Computed values

S at the N position in beta-N4Si3 (N 2c site on the threefold axis, +1 charge state) was studied in HSE06 (remark: its small supercell probably lowers the symmetry), where its sulfur–silicon distance for the 3 closest silicon neighbors equals 2.09 Å and its harmonic sulfur–silicon stretch constant for the 3 closest silicon atoms equals 12.4 eV/Å².